r2SCAN+rVV10 predicts that Cs2ZnZrSe4 (Fddd) has a magnetic moment of 0.0 μB/atom. r2SCAN+rVV10 predicts that cubic intermetallic PdAuIn2 (Fm-3m) has a shear modulus of 17 GPa and a Young's modulus of 48 GPa. DFT (r2SCAN) predicts that ScAuIn (P-62m) has a shear modulus of 55 GPa and a Young's modulus of 140 GPa. the study of doping limits (r2SCAN, against HSE06's band edges) predicts that cubic zinc monoxide (ZnO) (F-43m) has a n-type doping limit below the conduction-band bottom of -2.05 eV, a p-type doping limit above the valence-band top of -0.01 eV and a lower doping limit of -2.05 eV. hybrid DFT (HSE06) predicts that monoclinic Ag2Al2Se3S (C2) has a calculated least direct gap of 2.58 eV. DFT (r2SCAN) predicts that tetragonal potassium manganese nitride (KMn2N2) (I4/mmm) has a shear modulus of 23 GPa and a Young's modulus of 60 GPa. DFT (r2SCAN) gives the (103) surface of HfVW (Imma) a work function of 3.9 eV. r2SCAN+U predicts that monoclinic cesium chromium vanadium oxide (CsCrV2O7) (P2/c) has a density of 4.52 g/cm³ and an energy above competing phases of 14 meV/atom. r2SCAN+rVV10 predicts that TiSn2 (Fddd) has a bulk modulus of 77 GPa. DFT (r2SCAN) predicts that an interstitial Ag atom (Ag_i) in monoclinic La2Ti2SiO9 (C2/m) has a binding energy of one added Ag atom of -3.08 eV, a volume that one added Ag atom takes up of 16.5 Å³ and a change of the cell's net moment with one Ag atom added of 1 μB. r2SCAN+rVV10 gives the (21-30) face of hexagonal intermetallic ZrTi2 (P6/mmm) a surface energy of 2.4 J/m2. r2SCAN+rVV10 gives tetragonal potassium palladium germanide (K2Pd2Ge) (I4/mmm) a formation energy of -0.2 eV/atom. r2SCAN+rVV10 gives tetragonal copper zinc gallium telluride (CuZn2GaTe4) (I-4) a formation energy of -0.4 eV/atom. DD-r2SCANH with spin-orbit coupling gives rhombohedral Ba2CuO2Br (R-3m) a calculated band gap of 5.0 eV. DFT (r2SCAN) predicts that the (210) face of orthorhombic terbium rhodium arsenide (TbRhAs) (Pnma) has a work function of 3.9 eV. band alignment in G0W0 (on r2SCAN's bands) predicts that the (31-1) face of monoclinic calcium titanium oxide (Ca2Ti3O8) (C2/m) has an ionisation energy by G0W0 at the most stable face of 7.83 eV and an electron affinity by G0W0 of 2.94 eV.